First-principles data

TcCl3 [R-3m], Fe substituting for Tc, 1 in 6 by r2SCAN+rVV10 → total spin magnetic moment of the cell 1 μ_B
S$_{2}$Se$_{4}$Sn$_{2}$Ti [Cm], bismuth dopant on a selenium site (site 1 of 4), 1 in 12 by r2SCAN+D3(BJ) → cell parameter a 13.90 Å, b 3.680 Å, unit cell dimension c 9.334 Å, average nearest-neighbor distance at the 3-coordinate dopant site 2.779 Å, per-atom volume change ΔV/V$_{0}$ 4.614 %